Simulation summary

Within DFT (r2SCAN), face-centred cubic aluminum (111) with 16.3 × 10¹⁸ oxygen atoms per m², deposited randomly and annealed (averaged over 2 independent structures, in-plane cell area 111 Å²) (remark: not checked against measurements) is found to have a k∥-conserving fraction of electron reflection of 0.40 and a probability of electron reflection into another band of 0.09.
Within DFT (r2SCAN), bcc Mo(110) roughened by a compact island of about half a monolayer of its own atoms (A = 112 Å² per surface cell) (remark: not checked against measurements) is found to have a k∥-conserving fraction of electron reflection of 0.30 and a probability of electron reflection into another band of 0.42.
Al-terminated CsCl-type NiAl(100) roughened by a compact island of about half a monolayer of its own atoms (A = 131 Å² per surface cell) was studied in DFT (r2SCAN) (remark: not checked against measurements), where its k∥-conserving fraction of electron reflection equals 0.19 and its probability of electron reflection into another band equals 0.17.
Within DFT (r2SCAN), fcc Ir(110) with 15.1 O atoms per nm², deposited at random and annealed (mean of 2 samples, 125 Å² surface cell) (remark: not checked against measurements) is found to have a k∥-conserving fraction of electron reflection of 0.23 and a probability of electron reflection into another band of 0.51.
MnP-type NiSi(010) with one adsorbed Ta atom per cell (114 Å² surface cell) was studied in DFT (r2SCAN) (remark: not checked against measurements), where its k∥-conserving fraction of electron reflection equals 0.37 and its probability of electron reflection into another band equals 0.61.
Within DFT (r2SCAN), IrAl(110) (CsCl structure type) with a single S atom adsorbed per surface supercell (A = 101 Å² per surface cell) (remark: not checked against measurements; a wider cell would probably scatter more) is found to have a k∥-conserving fraction of electron reflection of 0.91 and a probability of electron reflection into another band of 0.06.
Within DFT (r2SCAN), Si-terminated fluorite CoSi2(111) under a thin melt-quenched Si3N4 layer (overlayer: 48 atoms/nm², samples averaged: 2, as-cut height of top layer over next (Co) layer: 0.77 Å, surface cell: 147 Å²) (remark: not checked against measurements; a learned potential made the layer) is found to have a k∥-conserving fraction of electron reflection of 0.33 and a probability of electron reflection into another band of 0.52.
Within DFT (r2SCAN), Mo/Si-terminated A15 Mo3Si(100) with 15.7 O atoms per nm², deposited at random and annealed (averaged over 2 independent structures, in-plane cell area 95 Å²) (remark: not checked against measurements) is found to have a k∥-conserving fraction of electron reflection of 0.43 and a probability of electron reflection into another band of 0.61.